DFT results

Within r²SCAN+rVV10, the ligand transfer F* + SiCl(CH3)3 → Cl* + SiF(CH3)3, which hands Cl to the added Al atom (originally bonded to 5 F) on (01-12) face of α-AlF3 after addition of one AlF3 formula unit (1.92 nm² supercell) is found to have a new chlorine–aluminum bond length in the product of 2.06 angstrom.